First-principles data

Q: What does HSE06 on r2SCAN geometries give for a Ga atom (bonded to 4 O at 1.82 to 1.89 Å) (the lower in coupling of 2 such) in amorphous InGaZnO4 of low density (5.24 g/cm³) (defect-free, quenched sample 4) (remark: such values missed their lab check; a learned potential made the glass)?
A: The nuclear quadrupole coupling constant C_Q of ⁷¹Ga is 12.8 MHz.

Q: What does HSE06 on r2SCAN geometries give for a Ga atom (bonded to 5 O at 1.84 to 1.97 Å) in amorphous form of Ga2O3 (defect-free, quenched sample 1) (remark: such values missed their lab check; a learned potential made the glass)?
A: The nuclear quadrupole coupling constant C_Q of ⁷¹Ga is 19.4 MHz.